First-principles data

Calculations on FeGa2MgPd4 [#123] with r2SCAN yield a plasma frequency of 4.67 eV, a rms Fermi velocity of 5.17 ×10⁵ m/s, a resistivity times mean free path of 12.8 ×10⁻¹⁶ Ω m², a lowest plasma frequency of 4.17 eV, a highest plasma frequency of 4.90 eV and a resistivity times mean free path along best axis of 11.8 ×10⁻¹⁶ Ω m². With r2SCAN, we obtain for AuNi3P8 [#148] a plasma frequency of 3.01 eV, a rms Fermi velocity of 4.12 ×10⁵ m/s, a resistivity times mean free path of 22.8 ×10⁻¹⁶ Ω m², a lowest plasma frequency of 2.97 eV, a highest plasma frequency of 3.03 eV and a resistivity times mean free path along best axis of 22.6 ×10⁻¹⁶ Ω m².